With r2SCAN+rVV10, we obtain for AuCs2F6K in P4/m a volume of 19.8 Å³/atom.
With RPBE, we obtain for F3Sc in Pm-3m (compare: structure) a band gap in RPBE of 6.03 eV.
Calculations on K2SiTe4Zn in I-4 with r2SCAN yield a formation energy of -0.72 eV/atom.
Calculations on ISbV2 in P-6m2 with r2SCAN yield a density of 6.04 g/cm³, an energy above competing phases of 260 meV/atom and a cohesive energy of 3.52 eV/atom.
With r2SCAN+U, we obtain for Fe3O5 in P-1 a largest atomic moment of 3.88 μB, a magnetisation of 0.57 T, a size of the spin polarisation at Fermi level of 100 % and a lead of parallel spins over the best other order of -143 meV per magnetic atom.
Calculations on FLi with r2SCAN yield a formation energy of -3.17 eV/atom. Experimentally, it has a formation enthalpy of -147.45 kcal/mol (single crystal, 298.15 K).
Calculations on CdSe4Tl2Zr in I-42m with r2SCAN+rVV10 yield a formation energy of -0.89 eV/atom.
With r2SCAN+rVV10, we obtain for K5P9Ru8 in C2/m a net magnetic moment of 0.00 μB/atom.
Calculations on Cu4Ru3Sc4Zn7 in P4/mmm with r2SCAN yield a shear modulus of 52 GPa and a Young's modulus of 136 GPa.
With r2SCAN, we obtain for C2GaMn6Zn in Fm-3m a volume of 12.6 Å³/atom.
Calculations on CuEuSn2 in Cmcm with r2SCAN yield a bulk modulus of 57 GPa.
With the learned potential PET-MAD, at its own relaxed structure and not DFT's, we obtain for LaO6Ta2 in Cmmm a volume in a learned potential, at its own relaxed structure of 13.84 Å³ per atom, a formation energy in a learned potential, at its own relaxed structures of -3.272 eV per atom and an energy above rivals in a learned potential, at its own relaxed structures of 54 meV per atom.
Calculations on NaO6Sb2Ta in P-31c with r2SCAN yield a shear modulus of 17.8 GPa and a Young's modulus of 43 GPa.
With PBE, we obtain for Ni3Sb2TeY3 in Imm2 a formation energy of -0.86 eV/atom.
Calculations on HgK2SnTe4 in I-42m with r2SCAN+rVV10 yield a volume of 33.8 Å³/atom.
Calculations on HgBr2 in C2/m with r2SCAN+D4 yield a net magnetic moment of 0.00 μB/atom.
Calculations on Fe2O6Sb in P-42_1m with r2SCAN yield a volume of 10.7 Å³/atom.
Calculations on double perovskite La2LiO6Sb with r2SCANh yield a formation energy of -2.88 eV/atom.
Calculations on Zr2FeCo2NiSi4 in P-4m2 with r2SCAN yield a largest atomic moment of 1.64 μB, a magnetisation of 0.00 T, a size of the spin polarisation at Fermi level of 0.0 % and a lead of parallel spins over the best other order of -25 meV per magnetic atom.
With r2SCAN, we obtain for As3CoHf3Rh2 in P3m1 a volume of 17.6 Å³/atom.
Calculations on Hg7Te3 in Cmc2_1 (non-spin-polarized) with r2SCAN yield a density of 8.93 g/cm³, a cohesive energy of 1.10 eV/atom and a states at Fermi level of 0.011 per eV per atom.
Calculations on GeSSe in Pmm2 (gap: HSE06, wavelength: 589, thickness: 500) with r2SCAN+rVV10 with independent particles and HSE06's gap, where absorption reaches 1 per μm yield a photon energy at which absorption reaches 1 per μm of 1.83 eV.
Calculations on LaAsBr6 in P3 with r2SCAN yield a density of 4.02 g/cm³, an energy above competing phases of 40 meV/atom and a cohesive energy of 3.21 eV/atom.
Calculations on Co2SnSe4 in Pmn21 with r2SCAN yield a formation energy of -0.34 eV/atom.
With PBE, we obtain for PbSe in P4/nmm a density of 7.87 g/cm³, an energy above competing phases of 172 meV/atom and a cohesive energy of 3.18 eV/atom. Measurements on PbSe (Fm-3m) find a density of 8.3 g/cm³ and a cohesive energy of 523 kJ/mol, or 2.71 eV per atom (heats of formation).
With HSE06, we obtain for CaBe2N2 in I4/mcm a calculated band gap of 3.67 eV.
Calculations on Cl3O2Re in P-1 with r2SCAN+rVV10 yield a volume of 21.3 Å³/atom.
Calculations on NaHfI5 in P-1 with r2SCAN yield a calculated band gap of 2.49 eV.
Calculations on B12H12K2 in Fm-3 with r2SCAN+rVV10 yield a formation energy of -0.40 eV/atom.
Calculations on CsTe2Ti in C2/m with a learned potential yield a height above the crystal of the lowest other structure that a search finds, as a learned potential alone relaxes both of -20 meV per atom.
Calculations on Bi2Ge3Te6 in R3m with r2SCAN+D4 yield a net magnetic moment of 0.00 μB/atom.
Calculations on Be2ScF7 in C2 with r2SCAN yield a calculated band gap of 7.58 eV.